First-principles data

a-InGaZnO4 obtained at a quenching rate of 270 K ps⁻¹, O atom (bonded to 1 Ga and 3 Zn; 2.65 Å from the defect) at an O vacancy (charge +2; the missing O was bonded to 1 In, 1 Ga and 2 Zn; nearest metals In at 2.4 Å, Zn at 2.4 Å, Ga at 2.6 Å, Zn at 3.0 Å and Zn at 3.2 Å)
functional: DFT-r2SCAN
remark: such values missed their lab check; a learned potential made the glass
NQCC C_Q for ¹⁷O: 2.08 MHz
quadrupolar asymmetry: 0.44